Computed values

[r²SCAN] amorphous Nb50Ta50 oxide (remark: a learned potential made the glass): static dielectric constant = 23.4
[r²SCAN] amorphous 51.7SiO2–33.3BaO–9.8Al2O3–5.2B2O3 (mol%) (remark: a learned potential made the glass): static dielectric constant = 8.14